At the PET-OMat-S (machine-learned potential) level, Li2O (Fm-3m) (+1.5% shear strain between [001] and [110]) shows a lowest ω_opt(Γ) (< 0 if imaginary) of 425.4 cm-1, an orientation-averaged phonon thermal conductivity at room temperature of 19.87 W/(m K) and a directionally averaged lattice thermal conductivity at room temperature without isotope scattering of 20.53 W/(m K).